Relaxed structures from a DFT study of these cases:
- an O vacancy with added 2 H near the interface of SiO2 on the polar faces of 4H-SiC
- an O vacancy near the interface of SiO2 on the polar faces of 4H-SiC

They can include metastable forms and reference structures, such as a clean host or a free molecule. Learned potentials proposed many of the starting structures, and made any amorphous part.

A periodic cell (C91H10O62Si120, charge +4), relaxed in HSE06:
283
Lattice="11.0972 0 0 -0.4268 11.089 0 -0.8096 0.6209 25.9901" pbc="T T T"
C 4.057 4.636 0.52
C 7.965 1.032 0.746
C 4.916 1.641 0.672
C 0.968 5.296 0.732
C 6.162 6.861 0.713
C 3.176 7.624 0.658
C 8.283 9.02 0.732
C 10.851 0.1 0.793
C 1.884 2.381 0.774
C 10.016 3.048 0.8
C 7.033 3.884 0.78
C 9.178 6.057 0.826
C 0.183 8.279 0.823
C 5.303 9.816 0.797
C 2.309 10.551 0.787
Si 2.749 5.844 1.202
Si 3.617 2.906 1.273
Si 5.74 5.124 1.315
Si 7.033 10.321 1.308
Si 1.462 0.675 1.417
Si 6.599 2.175 1.365
Si 0.608 3.579 1.413
Si 8.73 4.314 1.419
Si 7.855 7.306 1.386
Si 4.887 8.084 1.367
Si 1.891 8.798 1.384
Si 9.986 9.478 1.425
Si 4.046 11.045 1.4
Si 9.62 1.372 1.534
Si -0.229 6.571 1.461
C 2.75 5.84 3.133
C 6.596 2.146 3.24
C 3.619 2.898 3.177
C 5.73 5.108 3.202
C 7.877 7.315 3.25
C 4.882 8.069 3.231
C 1.906 8.802 3.248
C 7.036 10.307 3.206
C 1.469 0.664 3.273
C 9.605 1.384 3.349
C 0.619 3.607 3.275
C 8.736 4.35 3.276
C -0.223 6.566 3.301
C 10.002 9.517 3.279
C 4.034 11.034 3.256
Si 2.341 4.125 3.84
Si 4.45 6.336 3.837
Si 6.174 0.427 3.877
Si 3.186 1.18 3.875
Si 0.212 1.896 3.94
Si 8.297 2.63 3.908
Si 5.312 3.384 3.855
Si 10.444 4.839 3.91
Si 7.439 5.589 3.871
Si 1.497 7.066 3.868
Si 9.583 7.797 3.909
Si 6.595 8.567 3.856
Si 3.61 9.302 3.883
Si 0.621 10.023 3.902
Si 8.727 10.747 3.919
C 5.316 3.378 5.745
C 2.346 4.125 5.738
C 4.457 6.34 5.73
C 6.595 8.564 5.742
C 6.173 0.415 5.758
C 3.186 1.172 5.765
C 0.204 1.896 5.803
C 8.3 2.629 5.778
C 10.445 4.847 5.779
C 7.446 5.593 5.752
C 1.497 7.072 5.752
C 9.589 7.806 5.779
C 3.611 9.302 5.765
C 0.625 10.029 5.783
C 8.728 10.753 5.788
Si 1.485 0.668 6.41
Si 9.582 1.394 6.393
Si 6.588 2.136 6.381
Si 3.616 2.893 6.389
Si 0.644 3.628 6.387
Si 8.73 4.359 6.38
Si 5.733 5.108 6.361
Si 2.767 5.843 6.384
Si -0.212 6.577 6.376
Si 7.869 7.326 6.367
Si 4.889 8.064 6.372
Si 1.911 8.797 6.393
Si 10.014 9.53 6.407
Si 7.019 10.276 6.399
Si 4.04 11.026 6.393
C 5.733 5.11 8.24
C -0.205 6.584 8.247
C 7.87 7.335 8.237
C 1.483 0.673 8.295
C 9.582 1.393 8.263
C 6.586 2.128 8.26
C 3.618 2.888 8.285
C 0.651 3.63 8.261
C 8.736 4.359 8.255
C 2.765 5.843 8.277
C 4.894 8.064 8.262
C 1.912 8.8 8.279
C 10.017 9.538 8.288
C 7.021 10.282 8.286
C 4.039 11.024 8.286
Si 10.046 3.109 8.845
Si 6.997 3.858 8.832
Si 9.17 6.117 8.82
Si 7.877 0.92 8.909
Si 4.889 1.657 8.928
Si 1.915 2.404 8.919
Si 4.041 4.611 8.907
Si 1.059 5.35 8.901
Si 6.174 6.829 8.873
Si 3.195 7.568 8.901
Si 0.204 8.303 8.896
Si 8.301 9.048 8.898
Si 5.316 9.787 8.905
Si 2.335 10.526 8.906
Si -0.658 11.268 8.905
C 10.06 3.098 10.708
C 6.991 3.848 10.687
C 9.174 6.124 10.67
C 7.88 0.926 10.823
C 1.913 2.413 10.832
C 4.047 4.615 10.816
C 1.06 5.349 10.81
C 6.182 6.825 10.766
C 3.202 7.572 10.805
C 0.201 8.3 10.79
C 8.301 9.049 10.798
C 5.319 9.789 10.808
C 2.331 10.53 10.8
C -0.662 11.278 10.803
C 4.886 1.659 10.86
Si 8.739 4.359 11.082
Si 1.477 0.68 11.394
Si 9.587 1.43 11.429
Si 6.61 2.167 11.439
Si 0.612 3.634 11.434
Si 5.781 5.094 11.372
Si 2.772 5.85 11.425
Si -0.248 6.564 11.383
Si 7.893 7.299 11.37
Si 4.921 8.056 11.409
Si 1.906 8.8 11.392
Si 10.018 9.544 11.381
Si 7.025 10.284 11.423
Si 4.033 11.006 11.436
Si 3.608 2.912 11.476
C 8.745 4.344 12.809
C 1.479 0.684 13.288
C 5.826 5.084 13.267
C 2.795 5.869 13.334
C -0.269 6.536 13.295
C 7.916 7.269 13.274
C 4.952 8.049 13.331
C 1.899 8.8 13.282
C 10.021 9.559 13.265
C 7.024 10.285 13.334
C 9.575 1.456 13.415
C 6.622 2.178 13.402
C 0.574 3.649 13.402
C 4.031 10.987 13.367
C 3.588 2.935 13.456
Si 10.197 4.804 13.835
Si 7.646 5.442 13.78
Si 9.608 7.807 13.83
Si 0.624 10.025 13.846
Si 6.166 0.429 13.932
Si 3.191 1.162 13.902
Si 0.198 1.912 13.92
Si 8.359 2.891 13.86
Si 4.56 6.312 13.867
Si 1.437 7.074 13.875
Si 6.675 8.518 13.924
Si 3.612 9.206 13.922
Si 8.735 10.779 13.915
Si 5.35 3.425 13.95
Si 2.258 4.221 14.023
C 8.728 4.41 15.128
H 1.306 7.164 15.328
O 4.76 6.215 15.523
O 9.555 7.941 15.472
O 3.564 8.874 15.548
O 0.677 10.204 15.538
O 5.941 0.414 15.595
O 2.978 1.041 15.582
O 0.361 1.704 15.631
O 5.467 3.641 15.604
O 6.987 8.555 15.577
O 8.729 10.516 15.569
O 2.028 4.556 15.661
Si 1.485 0.604 15.974
Si 8.485 8.986 16.084
H 8.716 4.457 16.213
Si 5.186 4.972 16.467
H 10.059 1.55 16.915
Si 3.328 8.224 16.984
Si 6.122 0.521 17.14
Si 2.423 5.24 17.071
O 2.436 6.881 17.155
O 3.902 4.692 17.424
O 7.095 1.713 17.553
O 6.297 5.351 17.592
O 8.728 8.896 17.681
O 1.716 0.593 17.758
O 9.781 1.369 17.825
O 2.653 9.534 17.765
O 6.083 10.237 17.849
O 4.676 7.995 17.854
O 4.494 0.918 17.988
H 1.061 1.071 18.299
O 1.552 4.639 18.315
Si 8.446 2.067 18.4
Si 2.712 10.954 18.409
O 8.669 3.665 18.489
O 8.967 6.384 18.69
Si 5.64 8.935 18.714
Si 8.434 7.884 18.871
O 5.552 3.394 19.105
Si 5.876 5.003 19.14
O 6.871 8.038 19.235
Si 4.564 2.199 19.268
O 3.021 2.615 19.342
Si 8.671 4.971 19.453
Si 1.92 3.799 19.643
H 4.796 5.781 19.731
O 8.164 1.393 19.844
O 4.91 9.581 20
O 2.718 10.903 20.021
O 0.584 3.011 20.131
O 7.192 5.132 20.078
O 9.245 8.488 20.192
O 5.167 1.248 20.404
O 9.76 4.763 20.616
Si 4.236 10.827 20.749
O 2.471 4.72 20.864
Si -0.46 3.574 21.265
Si 9.626 9.469 21.314
Si 8.596 1.234 21.368
O 9.034 10.886 21.457
O 9.667 2.37 21.721
O 1.022 6.715 21.775
Si 1.688 5.27 22.183
O 7.321 1.072 22.318
O -0.32 9.032 22.288
O 4.595 10.688 22.289
O 0.46 4.21 22.441
Si 0.203 7.53 22.887
O 9.928 6.763 23.232
Si 5.634 11.586 23.198
O 2.532 5.557 23.512
H -0.075 10.442 23.652
O 5.176 1.589 23.91
O 8.845 4.416 24.097
O 1.144 7.901 24.11
O 4.022 3.705 24.205
O 9.794 2.011 24.33
O 5.063 5.993 24.317
O 3.943 8.201 24.286
O 6.667 8.26 24.276
O 2.311 10.08 24.301
O 8.725 10.344 24.334
O -0.02 11.161 24.308
O 2.589 1.57 24.379
O 6.208 10.679 24.361
Si 9.551 5.836 24.528
Si 3.666 5.19 24.641
Si 4.027 2.244 24.813
Si 5.321 7.505 24.849
Si 2.465 8.543 24.831
Si 7.31 9.643 24.901
Si 1.578 11.308 24.992
Si 9.528 11.635 24.979
Si 8.81 3.108 25.086
O 7.497 2.078 25.347
O -0.115 5.685 25.302
O 8.498 6.722 25.371
H 0.994 3.023 25.671
H 6.262 4.502 25.675
H -0.656 8.84 25.721
H 4.468 10.446 25.696

A periodic cell (C91H10O62Si120, charge +3, net moment 1 μB), relaxed in HSE06:
283
Lattice="11.0972 0 0 -0.4268 11.089 0 -0.8096 0.6209 25.9901" pbc="T T T"
C 4.053 4.623 0.518
C 7.967 1.016 0.74
C 4.912 1.628 0.665
C 0.966 5.28 0.737
C 6.156 6.844 0.715
C 3.173 7.608 0.658
C 8.278 9.004 0.725
C 10.855 0.085 0.787
C 1.883 2.367 0.774
C 10.016 3.032 0.804
C 7.031 3.87 0.778
C 9.178 6.042 0.822
C 0.18 8.264 0.822
C 5.301 9.801 0.793
C 2.303 10.534 0.771
Si 2.747 5.832 1.198
Si 3.616 2.894 1.265
Si 5.736 5.109 1.31
Si 7.033 10.305 1.297
Si 1.461 0.658 1.407
Si 6.597 2.159 1.355
Si 0.606 3.564 1.412
Si 8.731 4.299 1.411
Si 7.853 7.293 1.376
Si 4.882 8.069 1.359
Si 1.889 8.784 1.375
Si 9.982 9.464 1.413
Si 4.039 11.03 1.384
Si 9.623 1.354 1.526
Si -0.231 6.556 1.457
C 2.749 5.828 3.134
C 6.595 2.133 3.234
C 3.618 2.887 3.174
C 5.729 5.095 3.2
C 7.876 7.302 3.246
C 4.88 8.057 3.229
C 1.905 8.79 3.244
C 7.035 10.295 3.201
C 4.031 11.022 3.247
C 1.469 0.652 3.269
C 9.605 1.371 3.346
C 0.619 3.594 3.276
C 8.735 4.338 3.273
C -0.223 6.554 3.301
C 10.001 9.505 3.274
Si 5.312 3.372 3.849
Si 2.341 4.114 3.836
Si 4.45 6.325 3.832
Si 6.594 8.555 3.848
Si 6.172 0.414 3.868
Si 3.186 1.168 3.868
Si 0.212 1.883 3.935
Si 8.297 2.618 3.901
Si 10.444 4.828 3.905
Si 7.438 5.577 3.865
Si 1.496 7.055 3.863
Si 9.582 7.786 3.902
Si 3.608 9.291 3.876
Si 0.62 10.011 3.895
Si 8.725 10.735 3.913
C 5.316 3.368 5.742
C 2.346 4.116 5.737
C 7.445 5.585 5.749
C 4.457 6.332 5.728
C 1.497 7.063 5.75
C 6.594 8.555 5.738
C 6.172 0.406 5.753
C 3.186 1.163 5.761
C 0.204 1.886 5.8
C 8.299 2.62 5.774
C 10.445 4.838 5.776
C 9.589 7.797 5.775
C 3.61 9.294 5.761
C 0.624 10.02 5.779
C 8.727 10.744 5.784
Si 1.485 0.659 6.405
Si 9.582 1.385 6.388
Si 6.588 2.127 6.376
Si 3.616 2.884 6.385
Si 0.644 3.619 6.382
Si 8.73 4.351 6.375
Si 5.733 5.099 6.357
Si 2.767 5.834 6.381
Si -0.212 6.569 6.371
Si 7.869 7.318 6.362
Si 4.889 8.056 6.367
Si 1.911 8.789 6.389
Si 10.014 9.522 6.402
Si 7.019 10.268 6.394
Si 4.039 11.017 6.388
C 5.733 5.104 8.237
C -0.205 6.579 8.244
C 7.871 7.329 8.234
C 1.484 0.667 8.292
C 9.582 1.387 8.259
C 6.586 2.122 8.256
C 3.618 2.882 8.282
C 0.651 3.624 8.258
C 8.736 4.353 8.251
C 2.766 5.837 8.274
C 4.894 8.059 8.259
C 1.912 8.794 8.276
C 10.017 9.531 8.284
C 7.021 10.276 8.282
C 4.039 11.018 8.282
Si 10.046 3.103 8.842
Si 6.998 3.852 8.828
Si 9.171 6.112 8.817
Si 7.878 0.914 8.906
Si 4.889 1.651 8.927
Si 1.916 2.398 8.916
Si 4.041 4.606 8.904
Si 1.06 5.344 8.899
Si 6.175 6.823 8.87
Si 3.195 7.563 8.899
Si 0.204 8.297 8.893
Si 8.301 9.043 8.895
Si 5.317 9.782 8.903
Si 2.337 10.52 8.904
Si -0.658 11.263 8.902
C 10.061 3.095 10.705
C 6.992 3.845 10.683
C 9.175 6.121 10.667
C 7.881 0.923 10.819
C 1.914 2.411 10.829
C 4.048 4.612 10.813
C 1.061 5.347 10.807
C 6.183 6.822 10.762
C 3.203 7.57 10.803
C 0.202 8.297 10.787
C 8.301 9.047 10.795
C 5.32 9.787 10.806
C 2.333 10.528 10.798
C -0.661 11.275 10.799
C 4.887 1.656 10.859
Si 8.741 4.356 11.079
Si 1.478 0.677 11.392
Si 9.588 1.427 11.428
Si 6.611 2.165 11.438
Si 0.613 3.632 11.433
Si 5.782 5.092 11.37
Si 2.773 5.848 11.425
Si -0.247 6.562 11.383
Si 7.894 7.297 11.368
Si 4.923 8.054 11.409
Si 1.908 8.799 11.394
Si 10.019 9.542 11.38
Si 7.025 10.283 11.424
Si 4.034 11.003 11.44
Si 3.608 2.909 11.477
C 8.747 4.344 12.805
C 1.48 0.684 13.28
C 5.828 5.083 13.261
C 2.796 5.87 13.331
C -0.268 6.536 13.293
C 7.917 7.269 13.269
C 4.955 8.049 13.326
C 1.901 8.802 13.284
C 10.023 9.559 13.26
C 7.023 10.287 13.332
C 9.577 1.456 13.41
C 6.623 2.179 13.396
C 0.575 3.649 13.399
C 4.033 10.988 13.37
C 3.588 2.935 13.457
Si 10.199 4.804 13.833
Si 7.648 5.442 13.777
Si 9.608 7.809 13.832
Si 0.624 10.029 13.848
Si 6.167 0.433 13.943
Si 3.188 1.161 13.907
Si 0.202 1.91 13.918
Si 8.361 2.891 13.857
Si 5.352 3.426 13.949
Si 4.564 6.312 13.866
Si 1.439 7.075 13.878
Si 6.678 8.52 13.926
Si 3.616 9.206 13.928
Si 8.735 10.777 13.915
Si 2.257 4.225 14.027
C 8.728 4.409 15.125
H 1.309 7.165 15.331
O 4.771 6.214 15.515
O 9.552 7.944 15.467
O 3.576 8.873 15.548
O 0.674 10.214 15.535
O 5.944 0.446 15.602
O 2.971 1.042 15.584
O 0.367 1.711 15.622
O 5.474 3.645 15.597
O 6.989 8.557 15.57
O 8.73 10.515 15.559
O 2.02 4.573 15.657
Si 1.482 0.609 15.995
Si 8.486 8.988 16.099
H 8.715 4.456 16.209
Si 5.19 4.974 16.469
H 10.055 1.642 16.928
Si 3.358 8.241 16.999
Si 2.424 5.253 17.074
Si 6.13 0.558 17.154
O 2.465 6.895 17.151
O 3.899 4.686 17.407
O 7.102 1.752 17.558
O 6.299 5.358 17.585
O 8.731 8.926 17.678
O 1.713 0.603 17.762
O 9.782 1.425 17.829
O 2.678 9.555 17.76
O 6.088 10.267 17.84
O 4.71 8.02 17.858
O 4.489 0.948 17.995
H 0.975 0.925 18.32
O 1.55 4.66 18.311
Si 8.448 2.118 18.43
Si 2.718 10.968 18.422
O 8.67 3.721 18.487
O 8.97 6.448 18.703
Si 5.677 8.964 18.727
Si 8.508 7.978 18.951
O 5.547 3.422 19.111
Si 5.89 5.028 19.143
Si 4.554 2.232 19.284
O 6.911 8.098 19.259
O 3.015 2.654 19.361
Si 8.684 5.036 19.452
Si 1.902 3.831 19.657
H 4.8 5.81 19.711
O 8.156 1.454 19.863
O 4.908 9.617 19.987
O 2.719 10.926 20.028
O 0.569 3.051 20.146
O 7.197 5.167 20.079
O 9.341 8.603 20.183
O 5.156 1.28 20.417
O 9.771 4.821 20.613
Si 4.238 10.852 20.753
O 2.448 4.775 20.863
Si -0.48 3.619 21.278
Si 8.644 1.22 21.378
O 9.117 10.963 21.448
Si 9.23 9.352 21.614
O 9.626 2.45 21.743
O 1.02 6.784 21.785
Si 1.661 5.336 22.181
O 7.333 1.087 22.322
O 4.598 10.705 22.291
O 0.449 4.262 22.448
O -0.406 9.079 22.372
Si 0.157 7.614 22.869
O 9.944 6.727 23.228
Si 5.657 11.596 23.188
O 2.535 5.582 23.507
H -0.106 10.427 23.563
O 5.191 1.591 23.919
O 8.839 4.408 24.111
O 1.118 7.887 24.13
O 3.981 3.689 24.199
O 9.82 2.008 24.341
O 5.07 5.962 24.329
O 3.929 8.157 24.29
O 6.655 8.239 24.292
O 2.34 10.058 24.305
O -0.024 11.112 24.281
O 2.585 1.542 24.371
O 8.711 10.348 24.355
O 6.195 10.667 24.358
Si 9.567 5.827 24.517
Si 3.653 5.181 24.628
Si 4.018 2.225 24.799
Si 5.314 7.482 24.849
Si 2.447 8.513 24.819
Si 7.303 9.631 24.884
Si 1.564 11.274 24.963
Si 9.547 11.62 24.964
Si 8.821 3.095 25.083
O 7.508 2.063 25.346
O -0.112 5.647 25.315
O 8.519 6.718 25.373
H 0.992 3.01 25.671
H 6.261 4.491 25.674
H -0.656 8.822 25.72
H 4.467 10.428 25.691

A periodic cell (C91H10O62Si120, charge +2), relaxed in HSE06:
283
Lattice="11.0972 0 0 -0.4268 11.089 0 -0.8096 0.6209 25.9901" pbc="T T T"
C 4.098 4.646 0.507
C 3.207 7.639 0.627
C 8 1.066 0.73
C 4.973 1.643 0.65
C 1.01 5.316 0.724
C 6.197 6.879 0.702
C 8.324 9.053 0.686
C 10.885 0.129 0.775
C 1.923 2.395 0.765
C 10.052 3.071 0.792
C 7.068 3.906 0.781
C 9.223 6.085 0.802
C 0.221 8.303 0.807
C 5.344 9.83 0.78
C 2.352 10.575 0.761
Si 3.663 2.909 1.242
Si 2.789 5.864 1.178
Si 5.774 5.144 1.301
Si 7.894 7.337 1.349
Si 4.915 8.1 1.339
Si 1.932 8.831 1.35
Si 7.072 10.345 1.272
Si 1.499 0.678 1.394
Si 6.633 2.192 1.358
Si 0.645 3.595 1.393
Si 8.771 4.338 1.396
Si -0.189 6.597 1.443
Si 10.023 9.511 1.389
Si 4.071 11.055 1.369
Si 9.663 1.386 1.506
C 2.781 5.853 3.125
C 6.624 2.161 3.239
C 3.651 2.907 3.164
C 5.757 5.123 3.196
C 7.907 7.333 3.229
C 4.907 8.082 3.217
C 1.936 8.815 3.234
C 7.066 10.323 3.188
C 4.064 11.045 3.243
C 1.498 0.678 3.266
C 9.631 1.4 3.336
C 0.649 3.62 3.266
C 8.765 4.369 3.264
C -0.192 6.582 3.292
C 10.03 9.532 3.262
Si 5.338 3.397 3.845
Si 2.371 4.135 3.824
Si 4.476 6.351 3.825
Si 6.62 8.582 3.834
Si 6.2 0.438 3.862
Si 3.215 1.188 3.861
Si 0.24 1.906 3.925
Si 8.326 2.644 3.893
Si 10.473 4.854 3.895
Si 7.466 5.606 3.853
Si 1.527 7.081 3.853
Si 9.61 7.813 3.89
Si 3.636 9.316 3.868
Si 0.649 10.035 3.884
Si 8.754 10.761 3.901
C 5.334 3.387 5.744
C 2.367 4.131 5.735
C 7.463 5.603 5.744
C 4.475 6.35 5.728
C 1.517 7.079 5.748
C 6.612 8.572 5.733
C 6.191 0.422 5.753
C 3.207 1.179 5.762
C 0.224 1.903 5.797
C 8.318 2.638 5.772
C 10.465 4.855 5.772
C 9.606 7.813 5.771
C 3.629 9.31 5.761
C 0.644 10.035 5.777
C 8.745 10.76 5.779
Si 1.504 0.674 6.403
Si 9.6 1.401 6.383
Si 6.605 2.143 6.375
Si 3.634 2.898 6.387
Si 0.663 3.634 6.38
Si 8.748 4.367 6.37
Si 5.75 5.117 6.358
Si 2.785 5.849 6.381
Si -0.194 6.584 6.369
Si 7.884 7.333 6.359
Si 4.906 8.073 6.368
Si 1.929 8.804 6.389
Si 10.031 9.537 6.397
Si 7.035 10.283 6.393
Si 4.058 11.032 6.39
C 5.74 5.115 8.244
C -0.196 6.585 8.247
C 7.875 7.336 8.236
C 1.495 0.673 8.297
C 9.592 1.394 8.258
C 6.594 2.13 8.26
C 3.628 2.888 8.29
C 0.661 3.63 8.261
C 8.745 4.361 8.25
C 2.775 5.844 8.282
C 4.9 8.068 8.267
C 1.923 8.801 8.283
C 10.026 9.539 8.284
C 7.026 10.283 8.287
C 4.048 11.024 8.291
Si 10.053 3.11 8.842
Si 7.004 3.861 8.832
Si 9.176 6.118 8.819
Si 7.886 0.921 8.908
Si 4.896 1.654 8.94
Si 1.925 2.402 8.924
Si 4.047 4.609 8.917
Si 1.068 5.349 8.905
Si 6.176 6.834 8.885
Si 3.202 7.568 8.914
Si 0.213 8.303 8.897
Si 8.308 9.049 8.896
Si 5.319 9.787 8.92
Si 2.345 10.526 8.918
Si -0.649 11.269 8.903
C 10.059 3.095 10.707
C 6.988 3.848 10.687
C 9.169 6.12 10.67
C 7.881 0.923 10.823
C 1.916 2.405 10.842
C 4.044 4.604 10.832
C 1.061 5.341 10.82
C 6.168 6.829 10.787
C 3.199 7.565 10.824
C 0.202 8.294 10.792
C 8.3 9.045 10.793
C 5.31 9.784 10.833
C 2.333 10.523 10.818
C -0.66 11.274 10.803
C 4.886 1.647 10.878
Si 8.737 4.355 11.086
Si 1.478 0.671 11.411
Si 9.588 1.425 11.429
Si 6.61 2.165 11.446
Si 0.61 3.622 11.441
Si 5.776 5.091 11.387
Si -0.251 6.559 11.387
Si 7.886 7.297 11.375
Si 1.904 8.794 11.418
Si 10.017 9.538 11.381
Si 7.023 10.278 11.428
Si 3.609 2.895 11.506
Si 2.772 5.84 11.451
Si 4.902 8.058 11.462
Si 4.026 10.998 11.489
C 8.74 4.335 12.813
C 1.471 0.666 13.302
C 5.817 5.076 13.276
C -0.282 6.523 13.293
C 7.897 7.264 13.275
C 1.881 8.787 13.303
C 10.011 9.549 13.255
C 7.016 10.275 13.321
C 9.572 1.447 13.424
C 6.621 2.173 13.388
C 0.564 3.622 13.417
C 2.786 5.851 13.362
C 4.91 8.05 13.417
C 4.013 10.977 13.435
C 3.582 2.908 13.495
Si 10.19 4.794 13.84
Si 7.636 5.435 13.784
Si 9.593 7.8 13.826
Si 0.203 1.872 13.909
Si 8.348 2.884 13.866
Si 4.556 6.29 13.927
Si 1.42 7.059 13.894
Si 6.656 8.519 13.941
Si 0.606 10.014 13.873
Si 8.722 10.765 13.906
Si 6.174 0.426 13.964
Si 3.156 1.138 13.998
Si 5.355 3.411 13.972
Si 2.252 4.192 14.038
Si 3.553 9.208 14.052
C 8.722 4.403 15.131
H 1.262 7.128 15.344
O 9.534 7.934 15.46
O 0.634 10.145 15.541
O 8.74 10.516 15.547
O 6.091 0.437 15.592
O 5.533 3.625 15.609
O 4.785 6.152 15.565
O 6.975 8.564 15.576
O 2.894 0.992 15.654
O 0.384 1.591 15.708
O 1.977 4.474 15.66
O 3.302 8.961 15.692
Si 8.473 8.995 16.075
H 8.702 4.452 16.217
Si 1.527 0.408 16.273
H -0.333 1.799 16.402
Si 5.183 4.907 16.528
Si 6.231 0.745 17.145
Si 2.399 5.138 17.077
O 2.442 6.751 17.11
Si 3.079 8.239 17.137
O 7.527 1.71 17.335
O 3.867 4.557 17.408
O 8.724 8.946 17.645
O 4.929 1.521 17.726
O 6.239 5.263 17.702
O 10.117 1.893 17.768
O 4.544 8.185 17.815
O 6.036 10.43 17.919
O 1.035 11.372 17.898
O 2.058 9.062 18.144
O 1.485 4.598 18.306
H -0.296 2.211 18.377
Si 8.621 2.188 18.382
O 8.604 3.766 18.675
Si 5.549 9.09 18.684
O 8.883 6.494 18.787
Si 8.394 8.032 18.914
Si 1.381 10.221 19.049
Si 4.506 2.221 19.125
O 2.922 2.562 19.199
O 6.807 8.186 19.167
Si 5.795 5.045 19.285
O 5.408 3.488 19.484
Si 1.877 3.714 19.612
Si 8.597 5.111 19.592
O 8.443 1.254 19.709
H 4.737 5.951 19.719
O 4.737 9.541 19.989
O 0.454 3.042 20.091
O 9.276 8.72 20.086
O 7.118 5.268 20.205
O 4.857 1.134 20.255
O 2.384 10.629 20.271
Si -0.616 9.635 20.592
O 9.721 4.88 20.724
Si 3.98 10.752 20.705
O 2.461 4.581 20.859
Si 8.702 1.165 21.282
Si -0.522 3.63 21.287
O 9.403 10.912 21.473
O 9.559 2.447 21.707
O 1.109 6.629 21.731
O -0.031 8.978 21.937
O 7.373 0.878 22.127
Si 1.716 5.19 22.175
O 4.52 10.685 22.224
H 9.368 10.592 22.409
O 0.459 4.166 22.456
Si 0.303 7.595 22.744
Si 5.632 11.523 23.062
O 10.037 6.836 23.206
O 2.578 5.453 23.5
O 5.268 1.591 23.811
O 1.241 7.91 24.007
O 8.899 4.484 24.101
O 4.194 3.713 24.239
O 9.783 2.051 24.316
O 5.102 6.024 24.305
O 3.995 8.235 24.274
O 6.722 8.269 24.279
O 2.393 10.131 24.328
O 8.765 10.414 24.265
O 6.231 10.673 24.267
O 0.032 11.285 24.327
O 2.679 1.595 24.362
Si 9.639 5.909 24.484
Si 3.731 5.178 24.625
Si 4.128 2.218 24.762
Si 5.362 7.537 24.83
Si 2.499 8.586 24.778
Si 7.367 9.686 24.832
Si 1.537 11.346 24.916
Si 9.677 11.668 24.925
Si 8.834 3.152 25.066
O 7.487 2.165 25.341
O -0.051 5.706 25.295
O 8.59 6.784 25.355
H 1.032 3.024 25.661
H 6.287 4.513 25.677
H -0.61 8.876 25.702
H 4.497 10.459 25.679
